DFT results

When Be on Ga's site next to interstitial H in zinc-blende GaAs (F-43m) (charge 0, atom: Be with 3 As at 2.22 to 2.23 Å, part of the defect) is calculated with HSE06 ΔSCF on r2SCAN geometries (remark: such values missed their lab check, which had only other elements; one k-point can split like atoms by about 0.3 eV), the ΔEB(Be 1s) relative to Be_Ga (q = -1) is 0.71 eV.

We ran r2SCAN ΔSCF on Be replacing In complexed with a H interstitial in cubic indium phosphide (F-43m, no. 216) (charge 0, atom: Be with 3 P at 2.15 Å, part of the defect) (remark: such values missed their lab check, which had only other elements; one k-point can split like atoms by about 0.3 eV) and found that its ΔEB(Be 1s) relative to Be_In (q = -1) is 0.65 eV.

When Be replacing Ga complexed with a F interstitial in wurtzite gallium nitride (P63mc, no. 186) (charge 0, atom: Be with 1 F at 1.62 Å and 3 N at 1.72 to 1.79 Å, part of the defect) is calculated with HSE06 ΔSCF on r2SCAN geometries (remark: such values missed their lab check, which had only other elements), the ΔEB(Be 1s) relative to Be_Ga (q = -1) is 0.83 eV.

We ran HSE06 ΔSCF on r2SCAN geometries on Be replacing Ga complexed with an O-site vacancy in beta-gallium(III) oxide (charge +1, on the O site with 3 Ga at 1.84 to 1.94 Å and the Ga site with 4 O at 1.84 to 1.87 Å, atom: Be with 3 O at 1.56 to 1.58 Å, part of the defect) (remark: such values missed their lab check, which had only other elements) and found that its ΔEB(Be 1s) relative to Be_Ga (q = -1) is 0.85 eV.

When Be replacing Al complexed with C replacing N in w-aluminum nitride (charge 0, atom: Be with 3 N at 1.72 Å, part of the defect) is calculated with r2SCAN ΔSCF (remark: such values missed their lab check, which had only other elements), the ΔEB(Be 1s) relative to Be_Al (q = -1) is 0.92 eV.

When Be replacing Al complexed with Te replacing As in zinc-blende aluminum arsenide (charge 0, atom: Be with 3 As at 2.27 Å and 1 Te at 2.54 Å, part of the defect) is calculated with PBEsol ΔSCF on r2SCAN geometries (remark: such values missed their lab check, which had only other elements; one k-point can split like atoms by about 0.3 eV), the ΔEB(Be 1s) relative to Be_Al (q = -1) is 0.53 eV.